With ωB97M-V//ωB97X-D3(BJ), we obtain for gaseous AlMe2(AsH3)⁻ (anion of: (arsine)dimethylaluminium) a multiplicity of the most stable spin state of 1.

With PBEsol ΔSCF on r²SCAN+rVV10 geometries, we obtain for a C atom (in C8H10O2Ru; bonded to O and Ru, and to 3 W of the surface) of the adsorbed product of the step Ru(dmbd)(CO)3 → Ru(dmbd)(CO)2* + CO* (dmbd = 2,3-dimethylbutadiene) on adsorbate-free W(110) (0.88 nm⁻² coverage) (remark: its lab check passed, but had no case like this; the product may have lower forms) a C 1s core-level binding energy (CLBE, Fermi-level reference, aligned to one measured peak) of 284.80 eV.

With PBE0-D3(BJ)//ωB97X-D3(BJ), we obtain for the gas-phase dissociative ionization e⁻ + Fe(CO)3(CNMe) → Fe(CO)3⁺ + CNMe + 2 e⁻ (CNMe: methyl isocyanide) (remark: not checked against measurements; a ground state's spin is unsure) a thermochemical reaction threshold ΔE(0 K) of 8.69 eV.

Calculations on the aqueous reaction HCl + Sn(OH)3(OGa(OH)2(H2O)) → GaCl(OH)2(H2O) + Sn(OH)4 (undissociated molecules at 1 mol/L in pure water, no explicit solvent) with DLPNO-CCSD(T)/CBS//B3LYP-D4 plus ωB97M-V/SMD solvation (remark: checked against only a few measurements) yield a G(products) − G(reactants) at 25 °C of -63.8 kJ/mol.

Calculations on an intermediate of the gas-phase reaction WCl5 + Si(NH2)4 → W(NHSi(NH2)3)Cl4 + HCl (doublet, whose only reacting bonds are the old H-N and the new W-N; second reactant: a molecular model of an amino group; surface modeled: silicon nitride) with ωB97X-D3(BJ) (ωB97X-V for some structures) yield a S_rel (298 K, 1 bar, separated reactants as zero) of -173.1 J/(mol K).

Calculations on an O atom (bonded to 1 In and 2 Ga; 2.56 Å from the defect) at interstitial H (charge -1; as H on metal; nearest metals In at 1.9 Å, Zn at 1.9 Å, In at 2.3 Å, Ga at 3.1 Å and In at 3.3 Å) in amorphous InGaZnO4 of low density (4.75 g/cm³) with DFT-r2SCAN (remark: not checked against measurements; a learned potential made the glass; usually not the lowest form at this charge; includes a lasting rearrangement of the glass; without the cell's charged background, about 0.2 eV higher per unit of positive charge; with the core hole its sign may differ) yield an O 1s XPS binding energy shift (initial-state approximation) referenced to the mean of all O sites in the defect-free film of -0.39 eV and an initial-state chemical shift of the O 1s XPS binding energy from the same atom's defect-free value of -0.26 eV.

With HSE06 on r²SCAN+rVV10 geometries, we obtain for wurtzite GaN with a proton bonded to N at its 180° (21-30) domain wall (array of kinks spaced 2.5 cells apart on an IDB*, wall moves as the kinks move, defect of charge +1, wall area 87 Å²/defect) (remark: not checked against measurements; uncorrected for its images' field, which can attract the wall) a domain-wall binding energy of the defect (positive = bound) of 0.555 eV and a magnitude of ΔE between the domains on either side of the wall of 0.000 eV.

Calculations on the reaction Hacac → C5H8O2* (in which the surface's Si-Si bond parts; Hacac = acetylacetone (enol)) on Si(100)-(2×1):H with one H per dimer atom (1.18 nm² supercell) with r²SCAN+rVV10 yield an O–Si bond length of the newly formed bond in the product of 1.65 Å and a C–Si bond length of the newly formed bond in the product of 1.96 Å.

Calculations on the O-Ti pair (O(i)–Ti(Zr)) in baddeleyite (ZrO2) (charge 0, C1 symmetry, atom: the defect's O, with 1 O and 3 Zr as neighbours) with DFT-r2SCAN (remark: the structure may be metastable in r2SCAN) yield an Einstein frequency along the stiffest axis (all other atoms fixed) of 673 cm-1, an Einstein-oscillator wavenumber ν̃_E for one atom vibrating along its second-stiffest axis in an otherwise rigid lattice of 482 cm-1 and a lowest vibrational wavenumber from the single-atom partial Hessian (all other atoms frozen) of 383 cm-1.

Calculations on H2 adsorbed on F-precovered Mo(110) with 10.7 F atoms per nm² (surface cell area 1.12 nm²) with r²SCAN+rVV10//rev-vdW-DF2 (remark: the same calculation in rev-vdW-DF2 missed its lab check on clean surfaces; an adsorbed state may be short-lived; the layer has a lower arrangement that the search missed) yield an adsorbate binding energy (negative = attractive) of -0.33 eV.

Calculations on adsorbed Al(CH3) on the (0001) surface of cobalt (surface cell area 0.85 nm²) with rev-vdW-DF2 (remark: not checked against measurements) yield an adsorbate formation energy averaged over the layer, 9.4 nm⁻², with chemical potentials set by Al(s), CH4(g) and H2(g) of -0.51 eV and an adsorbate formation energy averaged over the layer, 10.6 nm⁻², with chemical potentials set by Al(s), CH4(g) and H2(g) of -0.36 eV.

With r²SCAN+rVV10, we obtain for the reaction Hf(NEtMe)4 → HfC12H32N4(H)* (in which the surface's O-H bond parts, with what it took from the surface in brackets; Hf(NEtMe)4 = tetrakis(ethylmethylamido)hafnium) at a full inhibitor layer of bis(dimethylamino)dimethylsilane (bound by SiMe2(NMe2)2 + H* → SiC4H12N* + C2H7N; 1.7 per nm²) on amorphous HfO2 with 6.7 OH per nm² (1.19 nm² cell) (remark: not checked against measurements; one patch of a glass that a learned potential made) a ΔE‡ relative to the separated reactants of -0.48 eV, an activation energy from the adsorbed state of 0.54 eV and a transition-state destabilization by the inhibitor (positive if raised), inhibited minus uninhibited surface at their respective best sites of 1.13 eV.

Calculations on pseudomorphic Pt on Ti(0001) with rev-vdW-DF2 (remark: the same calculation in r2SCAN+rVV10 missed its lab check on wetting; the program warned about an electronic state; the slab's magnetism may be an artefact) yield an energy released per atom on forming the first monolayer from free gas-phase atoms (positive if exothermic) of 7.36 eV.

With RPBE ΔSCF on r²SCAN+rVV10 geometries, we obtain for a Pt atom (bonded to 6 C) of gaseous (1,5-cyclooctadiene)dimethylplatinum (PtMe2(cod)) (free molecule) (remark: its lab check passed, but lacked some of these elements; its calibration, in a metal, may not carry over; less sure for a transition metal in a compound) a Pt 4f7/2 BE (vs. E_vac, one-point calibration to experiment) of 77.99 eV.

With transition-state theory on HSE06-D3(BJ)//r²SCAN+rVV10 with a CCSD(T) cluster correction, we obtain for the etch step (*O)3Si(CF3) + HF(g) → (*O)3SiF + CHF3(g) (HF replacing CF3) on α-cristobalite SiO2 cut along the (101) plane and hydroxylated to 4.9 Q³ Si–OH groups per nm² (1.63 nm² surface cell) (remark: r2SCAN+rVV10 missed its lab check on barriers) a log₁₀[r(1 Torr, 250 °C)/s⁻¹] for reaction from the gas phase (r per free site) of -16.9, a log₁₀[r(1 Torr, 600 °C)/s⁻¹] for reaction from the gas phase (r per free site) of -8.9, a log10(k/s⁻¹) for barrier crossing from the adsorbed state at 25 °C of -31.7, a log10(k/s⁻¹) for barrier crossing from the adsorbed state at 250 °C of -12.4 and a log10(k/s⁻¹) for barrier crossing from the adsorbed state at 600 °C of -2.2.

Calculations on the gas-phase reaction SiH2F2 → SiHF + HF with r²SCAN-D4//PBE0-D3(BJ) (remark: not checked against measurements) yield a ΔrH(298 K) of 361.5 kJ/mol.

Calculations on the reaction TaBr5(gas) + 9/4 Si2H6(gas) ⟶ TaSi2(solid) + 5/2 SiBr2(gas) + 27/4 H2(gas) with CCSD(T) with measured sublimation enthalpies and rev-vdW-DF2's formation energy of the solid yield a ΔHr at 298 K of 1.12 eV.

With harmonic transition-state theory on RPBE//rev-vdW-DF2, we obtain for the reaction Al(CH3CH(CH2)CH3)3Br* + ScBr2* → Al(CH3CH(CH2)CH3)2Br* + Sc(CH3CH(CH2)CH3)Br2* on Al/Sc-terminated Al3Sc(111) (remark: the saddle is only one stage's, and another may be higher; DFT didn't follow the whole path) a log10 of the forward rate constant in s⁻¹ at 200 °C, per site at unit coverages of 10.8, a log10 of the forward rate constant in s⁻¹ at 300 °C, per site at unit coverages of 11.3, a log10 of the forward rate constant in s⁻¹ at 400 °C, per site at unit coverages of 11.6 and a log₁₀(k_−1/s⁻¹), reverse step, per site with θ = 1 for each reacting adsorbate, T = 300 °C of 4.0.

With ωB97X-D3(BJ), we obtain for the silylation channel of the gas-phase RuOF4 + Si2H6 reaction leading to RuO(SiH3)F3 + SiH3F (remark: a species has a lower, rearranged form) a reaction entropy ΔSr (298 K, 1 bar) of 17.7 J/(mol K) and a ΣZPE(products) − ΣZPE(reactants) of 1.9 kJ/mol.

Calculations on the reaction N-H* + Ru(C6H6)(chd) → N-Ru(C6H6)(chd·H)* (Ru(C6H6)(chd) = (benzene)(1,3-cyclohexadiene)ruthenium) at a full inhibitor layer of acetic acid (bound by AcOH + NH2* → C2H3O2* + NH3; 4.3 per nm²), less one molecule per cell, on a-Si3N4 with 4.3 NH2/nm² and 4.3 NH/nm² (surface cell area 1.16 nm², p = 10 Pa) with transition-state theory on rev-vdW-DF2//r²SCAN+rVV10 (remark: not checked against measurements; a spectator ligand has slipped on or left its metal; its edge-sharing tetrahedra may be unusually reactive; one patch of a glass that a learned potential made; the product can fall back, so it assumes a further step that takes 1 s; the slab has a lower form; with estimated vibrations) yield a common logarithm of the net per-site reaction rate in s⁻¹ at 150 °C, competition from other reactions ignored of -22.5, a common logarithm of the net per-site reaction rate in s⁻¹ at 250 °C, competition from other reactions ignored of -21.1 and a common logarithm of the net per-site reaction rate in s⁻¹ at 350 °C, competition from other reactions ignored of -20.2.

Calculations on manganese solute at the Σ7 CSL symmetric tilt boundary (321)[-111] in fcc copper (area per solute atom of 0.96 nm²) with DFT-r2SCAN (remark: not checked against measurements) yield an energy change on moving the solute from a substitutional site in bulk Cu to its most stable site on either fracture surface of -0.16 eV.

With r²SCAN-D4//ωB97X-D3(BJ), we obtain for the gas-phase dissociative electron attachment e⁻ + Mg(NH2)(NEtMe) → Mg(NEtMe) + NH2⁻ (remark: not checked against measurements) a thermochemical reaction threshold ΔE(0 K) of 2.82 eV.

Calculations on gaseous Sn(O)H (name: hydridooxotin) with ωB97M-V//ωB97X-D3(BJ) (remark: spin-contaminated) yield a Sn 5p component of the MO emptied upon vertical ionization of 39 %, a Sn 5s component of the MO emptied upon vertical ionization of 26 %, a H 1s component of the MO emptied upon vertical ionization of 24 %, an O 2p component of the MO emptied upon vertical ionization of 9 % and a r_rms of the orbital vacated on vertical ionisation of 1.8 Å.

With rev-vdW-DF2, we obtain for the reaction Ru(dmbd)(CO)3* → Ru(CO)3* + dmbd* on Ru(0001) precovered with 7.5 O per nm² (1.59 nm² cell, dmbd: 2,3-dimethylbutadiene) (remark: this method missed its lab check on clean surfaces' barriers; an adsorbed state may be short-lived; a lower path may have been missed; only an estimate, as no saddle converged) a barrier height from the adsorbed reactant to the transition state of 1.70 eV.

With scalar-relativistic r²SCAN, we obtain for a single gas-phase pair of neutral B and In atoms (in the lowest electronic state located) a highest occupied one-electron energy level at an internuclear separation of 0.9 Å of -6.07 eV, a highest occupied one-electron energy level at an internuclear separation of 1 Å of -5.95 eV, a highest occupied one-electron energy level at an internuclear separation of 1.1 Å of -5.84 eV, a highest occupied one-electron energy level at an internuclear separation of 1.2 Å of -5.78 eV, a highest occupied one-electron energy level at an internuclear separation of 1.3 Å of -5.76 eV and a highest occupied one-electron energy level at an internuclear separation of 1.4 Å of -5.77 eV.

Calculations on the gas-phase dissociation Ti(OMe)3(SMe) → Ti(OMe)3 + SMe with B2GP-PLYP-D3(BJ)//ωB97X-D3(BJ) (remark: not checked against measurements) yield a BDE at 0 K of 3.03 eV.

With ωB97M-V//PBE0-D3(BJ), we obtain for the gas-phase reaction GaMe2(iPr) → GaHMe2 + propene (remark: not checked against measurements) a ΔH_rxn at 298 K of 92.2 kJ/mol, a Gibbs free energy change of the reaction at 298 K and 1 bar of 47 kJ/mol, a Gibbs free energy change of the reaction at 500 K and 1 bar of 14 kJ/mol and a Gibbs free energy change of the reaction at 700 K and 1 bar of -18 kJ/mol.

Calculations on rutile TiO2 with 1 Mg_Ti and 1 V_O per 8-f.u. cell (lowest-energy config. found, (001) film, ε_biaxial = +2%, SG Cm) with r²SCAN+rVV10 (remark: not checked against measurements) yield an effective co-ordination number of titanium of 5.3, a maximum Ti displacement from the ideal position of 0.42 Å and a maximum O displacement from the ideal position of 0.18 Å.

Calculations on an O atom (bonded to 2 In and 2 Zn; 3.21 Å from the defect) at an O vacancy (charge +2; the missing O was bonded to 3 In; nearest metals In at 2.1 Å, In at 2.4 Å, In at 2.5 Å, Ga at 3.1 Å and Zn at 3.5 Å) in amorphous phase of In-Ga-Zn-O with 5:1:3 cation stoichiometry with DFT-r2SCAN (remark: such values missed their lab check; a learned potential made the glass) yield a NQCC C_Q for ¹⁷O of -2.52 MHz and a ηQ of 0.89.

Calculations on HCN adsorbed on Si-terminated tetragonal WSi2(112) with RPBE//rev-vdW-DF2 (remark: the same calculation in rev-vdW-DF2 missed its lab check on binding energies; the surface itself rearranges) yield a ΔG_ads (harmonic approximation, 200 °C, 10 Pa) of 0.48 eV, a ΔG_ads (harmonic approximation, 300 °C, 10 Pa) of 0.75 eV and a ΔG_ads (harmonic approximation, 400 °C, 10 Pa) of 1.02 eV.

With r²SCAN on HSE06 geometries, we obtain for interstitial N in wurtzite AlN in P63mc (charge 0, spin 1/2, about Cs symmetry, nucleus: N with 1 N at 1.36 Å and 2 Al at 1.83 to 1.84 Å, part of the defect and with the most spin) (remark: in a test radical the isotropic part was over 25% off the all-electron value) an isotropic hyperfine parameter A_iso of ¹⁴N of 37.3 MHz and a ¹⁴N anisotropic hyperfine constant b (A∥ = a + 2b) of 32.1 MHz.

With scalar-relativistic CCSD(T), we obtain for a single gas-phase pair of neutral Mg and Ni atoms (lowest state found, referenced to the free atoms) (remark: not checked against measurements) an interaction energy at a separation of 0.15 Å of 11285.2 eV, an interaction energy at a separation of 0.2 Å of 6448.8 eV, an interaction energy at a separation of 0.25 Å of 4112.0 eV, an interaction energy at a separation of 0.3 Å of 2707.8 eV, an interaction energy at a separation of 0.35 Å of 1818.6 eV and an interaction energy at a separation of 0.4 Å of 1261.9 eV.